DFT results

2H-WS2 (space group P63/mmc), C on S's site next to a vacancy of S, 2H polytype, at the measured lattice, charge 0, C3v symmetry | r²SCAN | mean distance from C to 3 W neighbours (for the defect's C): 1.966 Å | net spin moment: 0 μB